Calculated properties

With a mean-field microkinetic model on rev-vdW-DF2 (worse than guessing on published processes), we obtain for thermal ALD of Mo on Mo(110) from MoH2Cp2, then N2H4 (doses: 10 Pa for 2 s then 100 Pa for 10 s, with 5 s purges) (remark: this model missed its lab check; the precursor already loosens a ligand as it lands; the model has no sink for the precursor's carbon, so any that stays limits growth; saturation is unsure, as dense layers rebuild the surface; no growth of Mo, with solid C favoured; that may be false, as this functional puts deposition too far uphill; not yet steady) a net per-cycle Mo growth at 300 °C of 0.013 atoms/nm².
With a mean-field microkinetic model on r2SCAN+rVV10//rev-vdW-DF2 (worse than guessing on published processes), we obtain for thermal ALD of MoSi2 on Si-terminated tetragonal MoSi2(112) from MoF5, then SiHCl3, then H2 (doses: 10 Pa for 2 s then 100 Pa for 10 s then 100 Pa for 10 s, with 5 s purges) (remark: this model missed its lab check; growth from the precursor alone may be false; saturation is unsure, as dense layers rebuild the surface; no growth of MoSi2; that may be false, as this functional puts deposition too far uphill; a gap in growth may be false, as a full layer can jam in the model) a net per-cycle Mo growth at 400 °C of 0.00 atoms/nm² and a net per-cycle Si growth at 400 °C of 0.00 atoms/nm².